Acetylacetone (enol) adsorbed on amorphous HfO2 with 6.7 OH per nm² (1.19 nm² cell) was studied in r2SCAN+rVV10 (remark: one patch of a glass that a learned potential made), where its shortest oxygen–hafnium distance, from the molecule to the surface equals 2.37 Å and its adsorbate net charge from Bader analysis equals 0.01 e.